{"formula": "MgHg2Te3", "sg": "No. 44", "case": "(010) surface plane, 13.8 Å thick film", "xc": "GGA-PBEsol", "computed VBM–CBM gap [eV]": 0.9}
{"formula": "Au4Cu4In", "sg": "No. 87", "xc": "GGA-PBEsol", "computed VBM–CBM gap [eV]": 0.0}
{"formula": "CsLaTe2", "sg": "No. 166", "case": "(11-20) surface plane, 14.1 Å thick film", "xc": "r2SCAN meta-GGA", "IP [eV]": 4.3}
{"formula": "TaNi2Al", "case": "(110)-oriented film, ~13 Å thick, outermost Ni replaced by Co", "xc": "r2SCAN meta-GGA", "average DOS within approximately ±0.2 eV of the Fermi level [states/eV per atom]": 0.652}